formula  symmetry  case  theory  absorption coefficient α at λ = 589 nm from the HSE06 band structure [per μm]  independent-particle optical dielectric constant from the HSE06 band structure  Abbe number νd calculated with HSE06 bands
B3CaLuN6Th  #2  wavelength: 589  HSE06 with independent particles  0  5.13  23.2